PBEsol on r²SCAN geometries run on OsAl (space group Pm-3m), dissolved Na, rich limits set by the pure elements or spontaneous vacancies, ignoring other compounds (remark: the same calculation in r2SCAN missed its lab check; this route is in doubt) finished: Q (V_Os mechanism, equilibrium, Os-rich, from the most stable site) = 4.06 eV, equilibrium E_a for Al-vacancy-assisted diffusion from the ground-state site, Os-rich = 6.95 eV, equilibrium E_a for Os-vacancy-assisted diffusion from the ground-state site, Al-rich = 3.36 eV, Q (V_Al mechanism, equilibrium, Al-rich, from the most stable site) = 9.06 eV